Calculations on an unsupported orthorhombic TiO2(100) film (α-PbO2 type, Pbcn, 4 cation layers) (clean slab, indexed to a 4.5 × 5.5 × 4.9 Å bulk cell) with r2SCAN+rVV10 (remark: not checked against measurements; the k-mesh can miss a band edge) yield an Eea relative to the bulk conduction-band edge (mean of both sides) of 5.14 eV.
With r2SCAN+rVV10, we obtain for an M-phase (P21/c) ZrO2 (001) film with 6 layers of metal ions and vacuum on both sides (bare 1×2 slab) (remark: not checked against measurements; the k-mesh can miss a band edge) an Eea relative to the bulk conduction-band edge (mean of both sides) of 3.77 eV.
With r2SCAN+rVV10, we obtain for a substrate-free Hf0.5Zr0.5O2 film 5 cation layers thick, cut parallel to the (101) plane of the tetragonal P42/nmc crystal (indices in the a, b, c = 3.6, 3.6, 5.2 Å setting, Hf/Zr alternating plane by plane, after adsorption of 1 H2O per side per 45 Å² cell) (remark: not checked against measurements; sensitive to the arrangement of H; the k-mesh can miss a band edge) an electron affinity from the bulk band edge for the surface with the higher vacuum level of 2.43 eV and an electron affinity χ of the lower-E_vac face, referenced to the bulk conduction band minimum of 2.38 eV.
Calculations on a (-201) slab in vacuum with 8 cation layers cleaved from bulk θ-Al2O3 (space group C2/m) (clean slab, indexed to a 11.8 × 2.9 × 5.6 Å bulk cell) with one-shot HSE06 on r2SCAN+rVV10 orbitals and geometries (remark: not checked against measurements; the k-mesh can miss a band edge) yield an Eea relative to the bulk conduction-band edge (mean of both sides) of 2.57 eV.
Calculations on an M-phase (P21/c) HfO2 (001) film with 6 layers of metal ions and vacuum on both sides (H2O adsorbed on both faces, 3 per 26 Å² on each) with one-shot HSE06 on r2SCAN+rVV10 orbitals and geometries (remark: not checked against measurements; some molecules are loosely bound and turn easily; sensitive to the arrangement of H; the k-mesh can miss a band edge) yield an Eea relative to the bulk conduction-band edge (mean of both sides) of 1.99 eV.